DFT results

Within transition-state theory on rev-vdW-DF2//r²SCAN+rVV10, the reaction O-H* + Ru(EtCp)2 → O-Ru(EtCp)* + EtCpH (Ru(EtCp)2 = bis(ethylcyclopentadienyl)ruthenium) at a full inhibitor layer of bis(dimethylamino)dimethylsilane (bound by SiMe2(NMe2)2 + H* → SiC4H12N* + C2H7N; 2.0 per nm²) on amorphous TiO₂ surface bearing 4.1 OH groups per nm² (1.46 nm² supercell, gas pressure 10 Pa) (remark: not checked against measurements; no saddle was found; one patch of a glass that a learned potential made; the products lie above the transition state; with estimated vibrations) is found to have a log10 of the reactive sticking probability at 250 °C of -19.0.